First-principles data

1. a-Si3N4 surface bearing 4.3 NH2 groups and 4.3 NH groups per nm², reaction N-H* + Ru(EtCp)2 → N-Ru(EtCp)* + EtCpH (Ru(EtCp)2 = bis(ethylcyclopentadienyl)ruthenium) at a full inhibitor layer of acetylacetone (enol) (bound by Hacac + NH2* → C5H7O2* + NH3; 3.4 per nm²), 1.16 nm² cell, gas at 10 Pa: transition-state theory on HSE06-D3(BJ)//r2SCAN+rVV10 (remark: not checked against measurements; from a constrained structure, not a true saddle; its edge-sharing tetrahedra may be unusually reactive; one patch of a glass that a learned potential made; the final products' energy is unknown; the slab has a lower form; with estimated vibrations) log10 of the site-normalised net rate (s⁻¹) at 150 °C, parallel reactions not considered -72.0, log10 of the site-normalised net rate (s⁻¹) at 250 °C, parallel reactions not considered -58.5, log10 of the site-normalised net rate (s⁻¹) at 350 °C, parallel reactions not considered -49.4
2. amorphous Al2O3 with 7.2 OH per nm², reaction C6H13S* + H2 → HexSH + H* at a full inhibitor layer of hexanethiol (bound by HexSH + OH* → C6H13S* + H2O; 4.5 per nm²), 1.11 nm² cell, gas at 10 Pa: transition-state theory on optB88-vdW//r2SCAN+rVV10 (remark: r2SCAN+rVV10 missed its lab check on layers' densities and losses; an upper limit; one patch of a glass that a learned potential made; the slab has a lower form) log10 of the site-normalised net rate (s⁻¹) at 150 °C, parallel reactions not considered -18.4, log10 of the site-normalised net rate (s⁻¹) at 250 °C, parallel reactions not considered -14.3, log10 of the site-normalised net rate (s⁻¹) at 350 °C, parallel reactions not considered -11.6, log10 of the site-normalised net rate (s⁻¹) at 450 °C, parallel reactions not considered -9.6
3. amorphous SiO2 surface bearing 4.1 OH groups per nm², reaction [C5H9O2]* + Hf(NMe2)4 → NMe2* + [C5H9O2]Hf(NMe2)3 (Hf(NMe2)4 = tetrakis(dimethylamido)hafnium) at a full inhibitor layer of pivalic acid (bound by tBuCOOH + OH* → C5H9O2* + H2O; 2.8 per nm²), less one molecule per cell,, 1.45 nm² cell, gas at 10 Pa: transition-state theory on rev-vdW-DF2//r2SCAN+rVV10 (remark: not checked against measurements; an unconfirmed saddle; one patch of a glass that a learned potential made; the separated products may be too high; the slab has a lower form; with estimated vibrations) log10 of the site-normalised net rate (s⁻¹) at 150 °C, parallel reactions not considered -13.0, log10 of the site-normalised net rate (s⁻¹) at 250 °C, parallel reactions not considered -11.6, log10 of the site-normalised net rate (s⁻¹) at 350 °C, parallel reactions not considered -10.6
4. clean Ru(0001), reaction tBuCOOH → C5H9O2* + H* (by C-H scission; tBuCOOH = pivalic acid), 1.01 nm² cell, gas at 10 Pa: transition-state theory on r2SCAN+rVV10 (remark: this method missed its lab check on sticking probabilities; assumes that the H is carried off; with estimated vibrations) log10 of the site-normalised net rate (s⁻¹) at 150 °C, parallel reactions not considered 4.1, log10 of the site-normalised net rate (s⁻¹) at 250 °C, parallel reactions not considered 4.2, log10 of the site-normalised net rate (s⁻¹) at 350 °C, parallel reactions not considered 3.7, log10 of the site-normalised net rate (s⁻¹) at 450 °C, parallel reactions not considered 3.3
5. amorphous HfO2 surface bearing 6.7 OH groups per nm², reaction [C6H6N]* + Hf(OtBu)4 → OtBu* + [C6H6N]Hf(OtBu)3 (Hf(OtBu)4 = tetrakis(tert-butoxo)hafnium) at a full inhibitor layer of aniline (bound by aniline + OH* → C6H6N* + H2O; 4.2 per nm²), less one molecule per cell,, 1.19 nm² cell, gas at 10 Pa: transition-state theory on HSE06-D3(BJ)//r2SCAN+rVV10 (remark: not checked against measurements; an unconfirmed saddle; crowded by its periodic images; one patch of a glass that a learned potential made; with estimated vibrations) log10 of the site-normalised net rate (s⁻¹) at 150 °C, parallel reactions not considered -17.9, log10 of the site-normalised net rate (s⁻¹) at 250 °C, parallel reactions not considered -15.7, log10 of the site-normalised net rate (s⁻¹) at 350 °C, parallel reactions not considered -14.1
6. clean W(110), reaction [S]* + MoF6 → F* + [S]MoF5* at a full inhibitor layer of butanethiol (bound by BuSH → C4H9* + S* + ½ H2; 2.7 per nm²), 1.48 nm² cell, gas at 10 Pa: transition-state theory on r2SCAN+rVV10 (remark: not checked against measurements; from a constrained structure, not a true saddle; the product can fall back, so it assumes a further step that takes 1 s; with estimated vibrations) log10 of the site-normalised net rate (s⁻¹) at 250 °C, parallel reactions not considered -4.0, log10 of the site-normalised net rate (s⁻¹) at 400 °C, parallel reactions not considered -3.1, log10 of the site-normalised net rate (s⁻¹) at 550 °C, parallel reactions not considered -2.6
7. bare TiN(100), reaction [C6H6N]* + Ru(tmm)(CO)3 → [C6H6N]Ru(tmm)(CO)2* + CO (Ru(tmm)(CO)3 = tricarbonyl(trimethylenemethane)ruthenium) at a full inhibitor layer of aniline (bound by aniline → C6H6N* + ½ H2; 4.5 per nm²), less one molecule per cell,, 1.78 nm² cell, gas at 10 Pa: transition-state theory on r2SCAN+rVV10 (remark: not checked against measurements; an unconfirmed saddle; with estimated vibrations) log10 of the site-normalised net rate (s⁻¹) at 150 °C, parallel reactions not considered -24.8, log10 of the site-normalised net rate (s⁻¹) at 250 °C, parallel reactions not considered -20.5, log10 of the site-normalised net rate (s⁻¹) at 350 °C, parallel reactions not considered -17.6